A recoiling Si atom in Si3N4 (β-Si3N4 structure, bonded to 4 N, 182-atom cell at 0 K, kicked along [0.18 -0.36 0.18 -1], 49° from pointing at a bonded neighbour, on a line that passes 0.8 Å from the Si atom 4.1 Å ahead, one trajectory after a recoil of 67.5 eV) was studied in r2SCAN molecular dynamics, where its ΔE_pot at 36.44 fs (relative to the pristine crystal) equals 42.83 eV, its ΔE_pot at 55.31 fs (relative to the pristine crystal) equals 46.25 eV, its ΔE_pot at 82.74 fs (relative to the pristine crystal) equals 40.84 eV, its ΔE_pot at 122.69 fs (relative to the pristine crystal) equals 37.01 eV, its ΔE_pot at 184.51 fs (relative to the pristine crystal) equals 32.97 eV and its ΔE_pot at 277.1 fs (relative to the pristine crystal) equals 24.37 eV. Within PBEsol on r2SCAN geometries, a primary Si recoil in Si (space group No. 227) (bonded to 4 Si, 144-atom cell at 0 K, kicked along [0.72 1 0.27], 24° from pointing at a bonded neighbour, on a line that passes 1.0 Å from the Si atom 2.1 Å ahead, one trajectory after a recoil of 20.6 eV) (remark: not checked against measurements) is found to have a maximum potential energy along the trajectory relative to the perfect crystal of 14.90 eV. Within r2SCAN, a primary Al recoil in Al2O3 (corundum structure, bonded to 6 O, 190-atom cell at 0 K, kicked about 3° off the line of one of its bonds, towards that neighbour, 3° from pointing at a bonded neighbour, 115° from the c axis, on a line that passes 0.1 Å from the O atom 1.9 Å ahead, one trajectory after a recoil of 39.1 eV) (remark: not checked against measurements) is found to have a maximum potential energy along the trajectory relative to the perfect crystal of 28.08 eV. Within RPBE on r2SCAN geometries, a recoiling O atom in SiO2 (α-quartz structure, bonded to 2 Si, 180-atom cell at 0 K, kicked along [-0.02 0.02 0.01 -1], 43° from pointing at a bonded neighbour, on a line that passes 1.1 Å from the Si atom 1.2 Å ahead, one trajectory after a recoil of 22.6 eV) (remark: not checked against measurements) is found to have a maximum potential energy along the trajectory relative to the perfect crystal of 16.79 eV. Within HSE06 on r2SCAN geometries, a primary Si recoil in SiGe (space group No. 216) (bonded to 4 Ge, 144-atom cell at 0 K, kicked about 3° off [-1-1-1], 68° from pointing at a bonded neighbour, on a line that passes 2.1 Å from the Ge atom 4.1 Å ahead, one trajectory after a recoil of 9.95 eV) (remark: not checked against measurements) is found to have a maximum potential energy along the trajectory relative to the perfect crystal of 8.81 eV. A primary O recoil in HfO2 (monoclinic baddeleyite structure, axes a < b < c, β = 99°, bonded to 4 Hf, 192-atom cell at 0 K, kicked along [1 0.07 0.37], 61° from pointing at a bonded neighbour, on a line that passes 0.9 Å from the O atom 2.8 Å ahead, one trajectory after a recoil of 27.1 eV) was studied in r2SCAN (remark: not checked against measurements), where its maximum potential energy along the trajectory relative to the perfect crystal equals 20.52 eV. A recoiling Si atom in SiC (space group P63mc) (4H polytype, on one of the polytype's inequivalent sites, bonded to 4 C, 192-atom cell at 0 K, kicked about 3° off the line of one of its bonds, towards that neighbour, 3° from pointing at a bonded neighbour, 109° from the c axis, on a line that passes 0.1 Å from the C atom 1.9 Å ahead, one trajectory after a recoil of 22.6 eV) was studied in RPBE on r2SCAN geometries (remark: not checked against measurements), where its maximum potential energy along the trajectory relative to the perfect crystal equals 17.00 eV. Within PBEsol on r2SCAN geometries, a primary Ge recoil in Ge (space group No. 227) (bonded to 4 Ge, 144-atom cell at 0 K, kicked about 3° off [111], 3° from pointing at a bonded neighbour, on a line that passes 0.1 Å from the Ge atom 2.5 Å ahead, one trajectory after a recoil of 11.9 eV) (remark: not checked against measurements) is found to have a maximum potential energy along the trajectory relative to the perfect crystal of 7.90 eV.